compound & space group & case & method & result & lab value \\
\hline
cinnabar-type HgSe & - & Sc incorporated on the Hg sublattice, 1 in 12 & DFT-HSE06 & computed largest eigenvalue gap in the neighborhood of the Fermi level 0.429 eV; computed HOMO-LUMO energy gap ΔE$_{HL}$ 0.000 eV & undoped HgSe (F-43m): band gap = 0.0 eV (zero-gap material) \\
ScNbPd$_6$ & P4/mmm & $\mathrm{Pt_{Pd}}$ (next to 4 Nb and 8 Pd), sublattice concentration 1/24 & DFT-PBEsol & average DOS within approximately ±0.4 eV of the Fermi level 0.423 states/eV per atom & - \\
NaSO$_4$ & P$\bar{1}$ & - & DFT-HSE06 & computed VBM–CBM gap 6.8 eV & - \\
FeCoPt$_4$Ni$_6$ & Immm & - & PET-OMat-S (machine-learned potential) & bulk modulus B$_0$ 175 GPa & - \\
LiPrGe & P$\bar{6}$2m & - & HSEsol & max. atomic spin moment m$_s$ 2.001 μB & - \\
Ti$_5$Pt$_3$ & P6$_3$/mcm & $\mathrm{Pt_{Ti}}^{0}$ (15-fold site), 32-atom simulation cell, Ti-rich chemical potentials & PET-OMAD-S (machine-learned potential) & E$_f$ 2.0 eV & - \\
HgIn2S4 & Fd-3m & neutral S vacancy, 28-atom cell, from the pure elements & DFT-r2SCAN & E$_f$ 1.6 eV & - \\
InGaSe2 & Pmma & sheet, 1 layer & r2SCAN+D3(BJ) & ionization potential 6.0 eV & - \\